Computed values

Within r²SCAN, Cl substituting for Ni at the coincidence interface of Si-terminated NiSi₂(111) with N-terminated TiN(111) (one solute atom per 0.88 nm², matched at 7:12 surface cells, rotated by 10.9°, TiN strained by -2.8% and -2.8%) (remark: not checked against measurements; an idealized interface, with no sites tried inside the TiN; the fracture surfaces are metastable; the conductor would break within itself first) is found to have an energy to move a solute from a substitutional site in bulk NiSi₂ to the NiSi₂ fracture surface (negative if bound) of -6.60 eV. the As-for-Si substitution at the NiSi₂(111)/3C-SiC(111) coincidence-lattice interface with Si/Si terminations (one solute atom per 1.13 nm², matched at 9:13 surface cells, rotated by 13.9°, SiC strained by 2.9% and 2.9%) was studied in r²SCAN (remark: not checked against measurements; an idealized interface, with no sites tried inside the SiC; the conductor would break within itself first; includes a transfer of charge that parted faces wouldn't have), where its surface segregation energy from a substitutional site in bulk NiSi₂ to the SiC fracture surface (negative if favorable) equals -2.28 eV.